We ran Boltzmann equation in r2SCAN on monoclinic Li<sub>2</sub>PtO<sub>3</sub> in C2/m, #12 (temperature: 300, grain: 20) and found that its average lattice thermal conductivity at 300 K from the Boltzmann transport equation with r2SCAN is 4.17 W/(m·K), its lattice contribution to the thermal conductivity along the least conducting axis at 300 K, calculated by solving the BTE with the r²SCAN functional is 2.99 W/(m·K), its ratio of largest to smallest principal lattice thermal conductivity at 300 K from the phonon Boltzmann equation at the r²SCAN level is 1.61, its ⟨Γ/ω⟩ (phonon BTE, r2SCAN, 300 K) is 5.2 % and its lattice contribution to the thermal conductivity κ<sub>lat</sub> (300 K, 20 nm grains, r2SCAN) is 2.3 W/(m·K).